First-principles data

## thermal atomic layer deposition of CoSi from Co(CO)$_3$(NO) followed by SiH$_3$Cl on the mixed Co/Si-terminated CoSi(100) surface, doses: 10 Pa for 2 s then 100 Pa for 10 s, with 5 s purges
a mean-field microkinetic model on optB88-vdW//rev-vdW-DF2 (worse than guessing on published processes) results
remark: this model missed its lab check; growth from the precursor alone may be false; the model has no sink for the precursor's carbon, so any that stays limits growth; some by-products' volatility is assumed; saturation is unsure, as dense layers rebuild the surface; no growth of CoSi, with solid SiO2 favoured; that may be false, as this functional puts deposition too far uphill
net Co GPC at 100 °C: 0.00 atoms/nm²
net Si GPC at 100 °C: 0.00 atoms/nm²

## CoSi$_2$ growth by thermal ALD on silicon-terminated CoSi$_2$(111) from cobalt acetylacetonate, Co(acac)2, then Si$_2$Cl$_6$ and finally H$_2$, doses: 10 Pa for 2 s then 100 Pa for 10 s then 100 Pa for 10 s, with 5 s purges, acac: acetylacetonate
a mean-field microkinetic model on r2SCAN+rVV10//rev-vdW-DF2 (worse than guessing on published processes) results
remark: this model missed its lab check; growth from the precursor alone may be false; the model has no sink for the precursor's carbon, so any that stays limits growth; the precursor may be bound too weakly, as this method favours another spin; saturation is unsure, as dense layers rebuild the surface; no growth of CoSi2, with solid SiO2 favoured; that may be false, as this functional puts deposition too far uphill
net Co GPC at 100 °C: 0.00 atoms/nm²
net Si GPC at 100 °C: 0.00 atoms/nm²